1. trigonal VSi$_2$ (P3$_1$12): r2SCAN density of states within about 0.4 eV of the Fermi energy 0.438 states/eV per atom
2. TiMoSe$_4$, 2D form: PBE density of states within about 0.4 eV of the Fermi energy 0.598 states/eV per atom
3. rhombohedral Zr$_3$NbC$_4$ (R$\bar{3}$m), Zr$_{\mathrm{Nb}}$ (q = 0), 32-atom cell: PBEsol density of states within about 0.4 eV of the Fermi energy 0.227 states/eV per atom
4. rhombohedral Hf$_2$CO (R$\bar{3}$m), S$_{\mathrm{C}}$, 25% S: PBE density of states within about 0.4 eV of the Fermi energy 0.330 states/eV per atom
5. orthorhombic RuCuGa$_4$ (Pmmm), Mo$_{\mathrm{Ru}}$, 1 in 4: LDA density of states within about 0.4 eV of the Fermi energy 0.414 states/eV per atom
6. hexagonal NbVN$_2$ (P$\bar{6}$m2): PBEsol density of states within about 0.4 eV of the Fermi energy 0.176 states/eV per atom
7. NbW3S8 (P-6m2): GFN1-xTB (tight binding) density of states within about 0.4 eV of the Fermi energy 0.264 states/eV per atom
8. tetragonal TiAgAl$_2$ (P4/mmm), V$_{\mathrm{Ag}}$ (q = 0), 32-atom cell: r2SCAN density of states within about 0.4 eV of the Fermi energy 0.473 states/eV per atom
9. rhombohedral Sb (R$\bar{3}$m), Pb$_{\mathrm{Sb}}$, 1 in 32: LDA (remark: doubtful) density of states within about 0.4 eV of the Fermi energy 0.223 states/eV per atom
10. Nb2WCN2 (Amm2, #38), Bi replacing Nb (next to 2 C and 4 N), 1 in every 10 substituted: r2SCAN+SOC density of states within about 0.4 eV of the Fermi energy 0.146 states/eV per atom
11. Ti3Co3Ge2Si (P3), neutral Co vacancy, 27-atom cell: rev-vdW-DF2 density of states within about 0.4 eV of the Fermi energy 0.749 states/eV per atom
12. tetragonal Zr$_3$VN$_4$ (P4/mmm), Mo$_{\mathrm{V}}$, 1 in 4: PBE density of states within about 0.4 eV of the Fermi energy 0.364 states/eV per atom, spin polarization ratio near the Fermi energy 13.90 %, maximum local spin moment 1.931 Bohr magnetons
13. TiNbRu4Al2 (R-3m), neutral Al vacancy, 32-atom cell: PBE (remark: doubtful) density of states within about 0.4 eV of the Fermi energy 0.659 states/eV per atom
14. tetragonal Ag$_3$Al$_4$ (I4/mmm), Au$_{\mathrm{Ag}}$ (next to 12 Ag), 1 in 15: r2SCAN density of states within about 0.4 eV of the Fermi energy 0.286 states/eV per atom
15. L11 NiCu: PW91 (remark: doubtful) density of states within about 0.4 eV of the Fermi energy 0.901 states/eV per atom, spin polarization ratio near the Fermi energy -23.68 %, maximum local spin moment 0.221 Bohr magnetons
16. trigonal AlGa$_3$N$_2$P$_2$ (P3m1), under +2.4% of biaxial strain in the (0001) plane: LDA density of states within about 0.4 eV of the Fermi energy 0.072 states/eV per atom
17. trigonal TiVRuC (P$\bar{3}$m1), Se$_{\mathrm{C}}$ (next to 6 Ti), 1 in 8: r2SCAN+SOC density of states within about 0.4 eV of the Fermi energy 0.670 states/eV per atom
18. Ni2AsSb (P-6m2), neutral Sb vacancy, 32-atom cell: r2SCAN density of states within about 0.4 eV of the Fermi energy 0.538 states/eV per atom
19. Ti3Se4Te2 (P-3m1), P substituting for Te, 1 in 8: PBE+D3(BJ) density of states within about 0.4 eV of the Fermi energy 0.401 states/eV per atom
20. hexagonal TaMoS$_2$Te$_2$ (P$\bar{6}$m2), Nb$_{\mathrm{Ta}}$, 1 in 4: PBE+D3(BJ) density of states within about 0.4 eV of the Fermi energy 0.530 states/eV per atom
21. cubic BaSrZrNbO$_6$ (F$\bar{4}$3m), Sr$_{\mathrm{Ba}}$ (q = 0), 40-atom cell: PBEsol (remark: doubtful) density of states within about 0.4 eV of the Fermi energy 0.195 states/eV per atom
22. AlB2-type YB$_2$, V$_{\mathrm{Y}}$ (q = 0), 24-atom cell: r2SCAN density of states within about 0.4 eV of the Fermi energy 0.250 states/eV per atom
23. orthorhombic SrIrO$_3$ (Cmcm), V$_{\mathrm{O}}$ (q = 0) (4-fold site), 30-atom cell: r2SCAN+rVV10 density of states within about 0.4 eV of the Fermi energy 0.489 states/eV per atom
24. TaWO4 (Cmmm), Br substituting for O (next to 2 Ta and 1 W), 3.12% Br: r2SCAN density of states within about 0.4 eV of the Fermi energy 0.406 states/eV per atom
25. rhombohedral WCrN$_2$ (R3): PBEsol density of states within about 0.4 eV of the Fermi energy 0.671 states/eV per atom
26. monoclinic Mo$_2$Pt$_4$NiSi$_5$ (Pm), Ge$_{\mathrm{Si}}$ (site 5 of 5), 1 in 10: r2SCAN density of states within about 0.4 eV of the Fermi energy 0.432 states/eV per atom
27. orthorhombic NbTiO$_4$ (Cmmm): PBEsol (remark: doubtful: the average over energy may be far from the value at the Fermi level itself, and can even change the other way) density of states within about 0.4 eV of the Fermi energy 0.468 states/eV per atom
28. monoclinic Pb$_3$Si$_3$N$_8$ (C2), S$_{\mathrm{N}}$ (site 1 of 4), 6.25% S: r2SCAN (remark: doubtful) density of states within about 0.4 eV of the Fermi energy 0.111 states/eV per atom
29. La2RuMnSi2 (P-4m2): PBEsol density of states within about 0.4 eV of the Fermi energy 0.733 states/eV per atom, spin polarization ratio near the Fermi energy -37.27 %, maximum local spin moment 2.836 Bohr magnetons
30. tetragonal MnAu$_2$ (I4/mmm), V$_{\mathrm{Au}}$ (q = 0), 27-atom cell: PBE density of states within about 0.4 eV of the Fermi energy 0.391 states/eV per atom, spin polarization ratio near the Fermi energy -14.42 %, net spin magnetic moment per cell 36.03 Bohr magnetons, maximum local spin moment 3.921 Bohr magnetons
31. monoclinic Ti$_2$AlSi$_2$Ge (C2): r2SCAN density of states within about 0.4 eV of the Fermi energy 0.506 states/eV per atom, energy relative to the composition-weighted average of TiSiGe and TiAlSi in their Fdd2 forms -7.233 meV/atom
32. trigonal WMoN$_2$ (P3m1): rev-vdW-DF2 density of states within about 0.4 eV of the Fermi energy 0.660 states/eV per atom